Computed values

At the MACE-MPA-0+D3(BJ) (machine-learned potential) level, rhombohedral Bi3 La1 O12 Pb2 Sn2 (R3) shows a mean atomic volume of 16.1 A^3/atom.

According to r2SCAN+D3(BJ), Hf3Zr2S6Se4 (Cm) has a calculated band gap of 0.94 eV.

At the DFT-HSE06 level, sodium incorporated on the tantalum sublattice in tetragonal Pd1 Ta1 (P4/nmm) (on 1 of 16 sublattice sites) shows a density of states within about 0.4 eV of the Fermi energy of 0.346 states/eV per atom.

At the DFT (LDA) level, PuTe (Fm-3m) shows a net spin moment of 2.88 μB/atom.

According to DFT-r2SCAN, a neutral missing strontium atom (site 2 of 2) in tetragonal Bi1 Sb5 Sr8 (I-4) (28 atoms per supercell) has an average outward breathing displacement of the defect's nearest neighbours of -0.081 Å and a maximum host-atom displacement of 0.615 Å.

According to HSE06+D3, orthorhombic H6 Li2 O3 S1 (Amm2) has a density of 1.550 g/cm³, a ⟨d_NN⟩ of 1.244 Å, a lattice parameter a of 3.994 Å, a b of 6.513 Å, a c lattice constant of 8.238 Å and an average O nearest-neighbor distance of 0.992 Å.

According to HSE06+D3(BJ), an atomically thin sheet of rhombohedral H1 Se2 V1 (R3m) (1L) has a calculated smallest valence-to-conduction band gap at the same k-point of 2.612 eV.

According to HSE03, scandium incorporated on the tantalum sublattice (14-fold site) in orthorhombic Al3 Ta5 (Fmmm) (on 1 of 20 sublattice sites) has a density of states within about 0.4 eV of the Fermi energy of 0.417 states/eV per atom.